Simulation summary

## third saddle point along the reaction path for Zr–O bond rupture by HF in water-solvated Zr(OH)3-OZr(OH)3 (cluster model for ZrO2), 4 further explicit waters, etchant at 1 mol/L, a path on which the metal first binds the new group; at this point: 2 H transfers
B3LYP-D4/C-PCM results
Zr–O distance to the leaving group: 2.306 Å
imaginary frequency (absolute value): 696 cm-1

## the fourth transition state in the aqueous cleavage of the Zr-O bond of ZrF3-OSi(OH)3 (a cluster model of a silicate of Zr) by HF with H3O⁺, 3 further explicit waters, etchant at 1 mol/L, its parts already together, a path on which the metal first binds the new group; at this point: Zr-O breaks
B3LYP-D4/C-PCM results
Zr–O distance to the leaving group: 2.990 Å
imaginary frequency (absolute value): 61 cm-1